First-principles data

* bare Ru(0001), HfCl4 adsorbed on a full inhibitor layer of diethyl disulfide (bound by Et2S2 → 2 C2H5S*; 2.5 per nm²), less one molecule per cell,, 1.57 nm² cell: rev-vdW-DF2//r²SCAN+rVV10 (remark: not checked against measurements) adsorption energy for molecular (undissociated) adsorption, negative if favorable -2.64 eV
* reaction TaCp(CO)4(g) + 4 SiH3Cl(g) → TaSi2(s) + 2 SiH2Cl2(g) + 5/2 C2H4(g) + 4 CO(g) + 3/2 H2(g): ωB97M(2) with measured sublimation enthalpies and rev-vdW-DF2's formation energy of the solid (remark: the same calculation in ωB97M-V missed its lab check) Δ_rH(298 K) 1.02 eV